DFT results

an O vacancy with added 2 H near the interface of amorphous SiO2 on β-Ga2O3(-201), 1.0 Å into the β-Ga2O3 from interface 1 by HISS (remark: one site in one model; shallow levels aren't counted; the passivant doesn't stay bonded at the defect; includes a wider rearrangement of the stack; its depth differs with its charge) -> ground-state charge q at the p-type limit (EF = VBM) of β-Ga₂O₃ 4 e, thermodynamically stable charge state with Fermi level at the conduction band edge of β-Ga₂O₃ 0.00 e
interstitial O close to the a-Al₂O₃/(2̄01)-oriented β-Ga₂O₃ interface, 0.7 Å into the β-Ga2O3 from interface 1, bonded to 1 Al + 1 Ga + 1 O at charge +1, bonded to 3 Al at charge -2 by HISS (remark: one site in one model; shallow levels aren't counted; the defect moves or rebonds away from this site; its depth differs with its charge) -> ground-state charge q at the p-type limit (EF = VBM) of β-Ga₂O₃ 1 e, thermodynamically stable charge state with Fermi level at the conduction band edge of β-Ga₂O₃ -2 e